DFT results

Boltzmann equation in r2SCAN run on Y3InS6 [Pnnm] finished: coherence fraction κC/(κP + κC) at 300 K from r2SCAN BTE calculations = 23.42 %, lattice thermal conductivity anisotropy ratio κ_max/κ_min at 300 K (BTE, r2SCAN) = 2.60, minimum over directions of the r2SCAN lattice thermal conductivity (LTC) at 300 K = 1.03 W/m·K, average phonon linewidth-to-frequency ratio at 300 K from the Boltzmann transport equation with r2SCAN = 2.72 %, direction-averaged lattice contribution to the thermal conductivity at 300 K from Boltzmann transport theory at the r2SCAN level = 1.61 W/m·K
Boltzmann equation in r2SCAN run on KPd2O3 [R-3m] finished: coherence fraction κC/(κP + κC) at 300 K from r2SCAN BTE calculations = 2.50 %, lattice thermal conductivity anisotropy κ_max/κ_min at 300 K (r2SCAN) = 3.96, minimum over directions of the r2SCAN lattice thermal conductivity (LTC) at 300 K = 2.82 W/m·K, r2SCAN average phonon linewidth-to-frequency ratio at 300 K = 0.9 %, direction-averaged lattice contribution to the thermal conductivity at 300 K from Boltzmann transport theory at the r2SCAN level = 8.41 W/m·K
Boltzmann equation in r2SCAN run on Ag2GaBS4 [I-4] finished: coherence fraction κC/(κP + κC) at 300 K from r2SCAN BTE calculations = 15.00 %, lattice thermal conductivity anisotropy ratio κ_max/κ_min at 300 K (BTE, r2SCAN) = 1.32, r2SCAN BTE phonon thermal conductivity κph in the direction of poorest heat conduction at 300 K = 0.77 W/m·K, average phonon linewidth-to-frequency ratio at 300 K from the Boltzmann transport equation with r2SCAN = 3.60 %, direction-averaged lattice contribution to the thermal conductivity at 300 K from Boltzmann transport theory at the r2SCAN level = 0.93 W/m·K
Boltzmann equation in r2SCAN+rVV10 run on Cs2Ga6Ge3Te14 [P-3m1] finished: coherence fraction κC/(κP + κC) at 300 K from r2SCAN BTE calculations = 20.27 %, lattice thermal conductivity anisotropy ratio κ_max/κ_min at 300 K (BTE, r2SCAN) = 1.49, r2SCAN BTE phonon thermal conductivity κph in the direction of poorest heat conduction at 300 K = 0.41 W/m·K, average phonon linewidth-to-frequency ratio at 300 K from the Boltzmann transport equation with r2SCAN = 4.38 %, isotropically averaged lattice contribution to the thermal conductivity at 300 K (vdW-corrected r2SCAN) = 0.482 W/m·K
Boltzmann equation in r2SCAN+rVV10 run on Ra2ZrS4 [I4/mmm] finished: coherence fraction κC/(κP + κC) at 300 K from r2SCAN BTE calculations = 10.45 %, lattice thermal conductivity anisotropy ratio κ_max/κ_min at 300 K (BTE, r2SCAN) = 1.55, r2SCAN BTE phonon thermal conductivity κph in the direction of poorest heat conduction at 300 K = 1.50 W/m·K, average phonon linewidth-to-frequency ratio at 300 K from the Boltzmann transport equation with r2SCAN = 5.06 %, isotropically averaged lattice contribution to the thermal conductivity at 300 K (vdW-corrected r2SCAN) = 2.05 W/m·K
Boltzmann equation in r2SCAN+rVV10 run on orthorhombic GeS finished: coherence fraction κC/(κP + κC) at 300 K from r2SCAN BTE calculations = 3.41 %, lattice thermal conductivity anisotropy κ_max/κ_min at 300 K (dispersion-corrected r2SCAN) = 5.81, r2SCAN BTE phonon thermal conductivity κph in the direction of poorest heat conduction at 300 K = 1.90 W/m·K, r2SCAN+vdW average phonon linewidth-to-frequency ratio at 300 K = 1.2 %, direction-averaged lattice contribution to the thermal conductivity at 300 K from Boltzmann transport theory at the r2SCAN level = 5.73 W/m·K; vs lab value: thermal conductivity = 2 W/(m K) (single crystal, 298 K, approximate)
Boltzmann equation in r2SCAN run on Zn2AlO2N [Cmc21] finished: coherence fraction κC/(κP + κC) at 300 K from r2SCAN BTE calculations = 1.00 %, lattice thermal conductivity anisotropy ratio κ_max/κ_min at 300 K (BTE, r2SCAN) = 1.13, r2SCAN BTE phonon thermal conductivity κph in the direction of poorest heat conduction at 300 K = 23.56 W/m·K, average phonon linewidth-to-frequency ratio at 300 K from the Boltzmann transport equation with r2SCAN = 1.00 %, direction-averaged lattice contribution to the thermal conductivity at 300 K from Boltzmann transport theory at the r2SCAN level = 25.50 W/m·K, isotropically averaged lattice contribution to the thermal conductivity for a crystallite size of 20 nm at 300 K (DFT, r2SCAN) = 4.63 W/m·K
Boltzmann equation in r2SCAN run on magnesiochromite (MgCr2O4) finished: coherence fraction κC/(κP + κC) at 300 K from r2SCAN BTE calculations = 1.00 %, r2SCAN average phonon linewidth-to-frequency ratio at 300 K = 0.5 %